Computed values

[LDA] HfTiO4 (I-4m2): average volume per atom = 12.3 A^3/atom